Simulation summary

| Formula | Case | Functional | Remark | Quadrupole coupling C_Q of ⁷¹Ga [MHz] |
|---|---|---|---|---|
| amorphous InGaZnO4 of low density (4.75 g/cm³) | Ga atom (bonded to 4 O; 3.95 Å from the defect) at an O vacancy (charge +2; the missing O was bonded to 2 In, 1 Ga and 1 Zn; nearest metals Ga at 2.1 Å, In at 2.2 Å, In at 2.7 Å, Zn at 2.9 Å and Ga at 3.1 Å) | HSE06 on r2SCAN geometries | such values missed their lab check; a learned potential made the glass; includes a lasting rearrangement of the glass | -19.0 |